When vacancy-mediated K diffusion in Ti2AlC (P63/mmc, No. 194) (replacing aluminum, with an aluminum-site vacancy as its partner) is calculated with optB86b-vdW on r2SCAN geometries (remark: not checked against measurements; a structure wasn't relaxed in its final electronic state; activation energies built on it missed their lab check), the migration energy in the (001) plane is 0.73 eV and the maximum saddle-point energy of the dopant-moving jumps, with the lowest dopant–vacancy pair as zero is 0.22 eV. We ran PBEsol on r2SCAN geometries on Sn diffusing interstitially in TiSi2 (titanium disilicide) (Cmcm, No. 63) (setting with a shortest and b longest) (remark: not checked against measurements) and found that its migration energy along [001] is 2.24 eV, its migration energy in the (010) plane is 2.30 eV, its migration barrier in all three dimensions is 3.20 eV and its dissolution energy of Sn at the rate-limiting saddle point (reference: bulk tin) is 8.11 eV. We ran optB86b-vdW on r2SCAN geometries on Ge diffusing interstitially in Nb2N (diniobium nitride) (P-31m, No. 162) (remark: not checked against measurements; a lower, disordered structure isn't counted) and found that its migration energy in the (001) plane is 1.82 eV, its migration barrier in all three dimensions is 2.96 eV, its dissolution energy of Ge at the rate-limiting saddle point (reference: bulk germanium) is 5.88 eV, its energy of the true interstitial relative to the lowest-energy configuration, in which it occupies a host site is 0.56 eV and its interstitial migration energy E_m along a path that never takes a substitutional site is 1.26 eV.